First-principles data

When Pd2Pt2Ru3Mn (space group No. 47) is calculated with MACE-MPA-0 (machine-learned potential) (remark: not the ground state), the enthalpy of formation is 0.0 eV atom⁻¹.
When ZnP4 (space group No. 92) is calculated with DFT-LDA (remark: doubtful: it includes the strain energy of another functional's geometry), the enthalpy of formation is -0.1 eV atom⁻¹.
We ran GGA-PBE on InBC (space group P-6m2) and found that its enthalpy of formation is 0.4 eV atom⁻¹.
When Zr3Si3N8 (space group No. 174) is calculated with MACE-MPA-0+D3(BJ) (machine-learned potential), the enthalpy of formation is -1.2 eV atom⁻¹.
When WTi4CN4 (space group No. 156) is calculated with DFT-LDA (remark: doubtful), the enthalpy of formation is -1.3 eV atom⁻¹.
We ran GGA-PBE on Zn6S5Se (space group No. 156) and found that its enthalpy of formation is -0.8 eV atom⁻¹.
When MoSeTe (space group No. 31) is calculated with GGA-PBE, the enthalpy of formation is -0.2 eV atom⁻¹.
We ran DFT-LDA on NbTa2C3 (space group No. 26) (remark: doubtful: it includes the strain energy of another functional's geometry) and found that its enthalpy of formation is -0.2 eV atom⁻¹.
We ran optB88-vdW on ordered InSe0.25S0.75 (space group No. 164) (P-3m1 chemical order, 0% hetero-pairs) (remark: doubtful: it includes the strain energy of another functional's geometry) and found that its enthalpy of formation is -0.6 eV atom⁻¹.
When TiHfPb2O6 (space group No. 99) is calculated with RPBE (remark: doubtful: it includes the strain energy of another functional's geometry), the enthalpy of formation is -2.4 eV atom⁻¹.
When Sn2CuPd5 (space group No. 25) is calculated with r2SCAN meta-GGA (remark: doubtful: it includes the strain energy of another functional's geometry), the enthalpy of formation is -0.4 eV atom⁻¹.
We ran r2SCAN meta-GGA on GaMoTa2 (space group No. 225) and found that its enthalpy of formation is 0.0 eV atom⁻¹.